Simulation summary

| formula | symmetry | system | functional | isomer shift at Sb nuclei (InSb standard) [mm/s] | Sb quadrupole coupling constant [mm/s] | zz component of the Sb electric-field-gradient tensor in its principal axis system [×10²¹ V/m²] | η of the EFG at Sb |
|---|---|---|---|---|---|---|---|
| SnNi$_9$Sb$_2$ | P4/mmm | recoil-free γ-ray resonance absorption by antimony-121 | r2SCAN meta-GGA | 3.02 | -0.17 | 0.40 | 0.00 |
| Cu$_2$LaSb$_2$O$_4$S$_2$ | I4/mmm | recoil-free γ-ray resonance absorption by antimony-121 | r²SCAN+rVV10 | -6.16 | 7.13 | -16.3 | 0.00 |
| NaKCsSb | P-3m1 | recoil-free γ-ray resonance absorption by antimony-121 | r²SCAN+rVV10 | 1.01 | 0.39 | -0.90 | 0.00 |
| SbS$_{24}$I$_3$ | R3m | recoil-free γ-ray resonance absorption by antimony-121 | r²SCAN+rVV10 | -5.68 | 7.54 | -17.2 | 0.00 |
| GaIr$_2$Ta$_2$Sb | I-42d | recoil-free γ-ray resonance absorption by antimony-121 | r2SCAN meta-GGA | 3.16 | -0.55 | 1.25 | 0.00 |
| RuZnSbO$_6$ | P4$_2$nm | recoil-free γ-ray resonance absorption by antimony-121 | r2SCAN meta-GGA | 7.73 | 1.52 | -3.46 | 0.08 |
| NbTi$_4$SiSb$_2$ | I4/mcm | recoil-free γ-ray resonance absorption by antimony-121 | r2SCAN meta-GGA | 2.25 | -6.52 | 14.9 | 0.45 |
| Sb$_3$SeBr$_4$Cl$_3$ | P3m1 | recoil-free γ-ray resonance absorption by antimony-121 | r²SCAN+rVV10 | -9.55 | 6.97 | -15.9 | 0.05 |